Calculated properties

the lithium aluminum hydride(110) surface [P-43m] (14.2 Å thin film) was studied in r²SCAN, where its E_vac − E_CBM equals 3.15 eV. The (11-20) surface of Al5As4Sb [R3m] (6.1 Å film) was studied in GGA-PBEsol, where its E_vac − E_CBM equals 5.11 eV. the ScAlN2(110) surface [P4/mmm] (8.6 Å thin film) was studied in r²SCAN, where its E_vac − E_CBM equals 1.91 eV. In the lab, SnO (P4/nmm) shows an electron affinity of 3.8 eV (printed film about 4 nm thick, UPS). An isolated sheet of α-tin monoxide (1-layer) was studied in optB88-vdW, where its E_vac − E_CBM equals 2.24 eV. Within DFT-LDA, an isolated sheet of CdSn5O6 [Pmm2] (1-layer) (remark: doubtful) is found to have an E_vac − E_CBM of 3.65 eV. Within r²SCAN, the SnMgO2(010) surface [P21/m] (5.3 Å thin film) is found to have an E_vac − E_CBM of 2.93 eV. the GeSiO4(100) surface [Cmmm] (12.3 Å thin film) was studied in GGA-PBE, where its E_vac − E_CBM equals 5.42 eV. Within PBE0@PBE, Se substituting for Te (site 3 of 6) in a sheet of Bi3SbTe6 (1 in 12) is found to have an E_vac − E_CBM of 4.12 eV.